## surface dissociation step O₂(ad) → 2 O(ad) on iridium(111) with a pre-existing chlorine coverage of 7.8 atoms per nm², 1.03 nm² cell
RPBE//rev-vdW-DF2 results
remark: the layer rearranges into a higher form than its reference, and a lower one may exist; the search may have missed a lower arrangement of the layer
activation barrier from the adsorbed reactant: 0.18 eV
reverse activation barrier from the separately adsorbed products: 1.08 eV
energy of the transition state less that on the clean surface, both relative to the gas: 0.96 eV

## the reaction RhCl(PF3)2* → RhCl(PF3)* + PF3* on Rh(111) precovered with 23.5 B per nm², 1.57 nm² cell
optB88-vdW//rev-vdW-DF2 results
remark: the same calculation in rev-vdW-DF2 missed its lab check on clean surfaces' barriers; the surface itself rearranges; a bond is so stretched that an adsorbate may be little more than its pieces; the layer rearranges into a higher form than its reference, and a lower one may exist; it may split as it lands; the layer has a lower arrangement that the search missed; the barrier may be far too high, as the path may not begin at the reactant's lowest pose; the search may have missed a lower arrangement of the layer
activation barrier from the adsorbed reactant: 0.99 eV

## reaction Ru(C6H6)(chd)* → Ru(chd)* + C6H6* on Ru(10-15) precovered with 1.2 chd per nm², 1.69 nm² cell, chd: 1,3-cyclohexadiene
r2SCAN+rVV10//rev-vdW-DF2 results
remark: the same calculation in rev-vdW-DF2 missed its lab check on clean surfaces' barriers; an adsorbate's ring lies on the surface, and has nearly left its metal; DFT didn't follow the whole path
activation barrier from the adsorbed reactant: 0.23 eV

## NH₃(ads) → NH₂(ads) + H(ads) on RuAl(110) with mixed Al/Ru termination
r2SCAN+rVV10//rev-vdW-DF2 results
remark: the same calculation in rev-vdW-DF2 missed its lab check; the slab's lower magnetic state isn't used
activation barrier from the adsorbed reactant: 1.20 eV
energy of the transition state relative to the gas-phase reactant: 0.02 eV

## *MoF₅ → *MoF₄ + *F on C₂H₅*-precovered Mo(110), 3.6 C₂H₅* nm⁻², 1.12 nm² cell
RPBE//rev-vdW-DF2 results
remark: it may split as it lands
activation barrier from the adsorbed reactant: 0.45 eV

## reaction Cu(dmap)* → Cu* + dmap* on Al/Cu-terminated θ-CuAl2(101), dmap: 1-dimethylamino-2-propoxide
optB88-vdW//rev-vdW-DF2 results
remark: the same calculation in rev-vdW-DF2 missed its lab check
activation barrier from the adsorbed reactant: 0.35 eV

## scission of surface-bound CH₃CCH into surface-bound CH₃C and CH on the Co/Si termination of CoSi₂(110)
optB88-vdW//rev-vdW-DF2 results
remark: the same calculation in rev-vdW-DF2 missed its lab check
activation barrier from the adsorbed reactant: 1.70 eV
energy of the transition state relative to the gas-phase reactant: -0.74 eV

## dissociation of adsorbed Al(CH₂CHCH₂)Cl₂ into adsorbed AlCl₂ and CH₂CHCH₂ on the Al-terminated NiAl(100) surface
RPBE//rev-vdW-DF2 results
activation barrier from the adsorbed reactant: 0.09 eV
energy of the transition state relative to the gas-phase reactant: -1.84 eV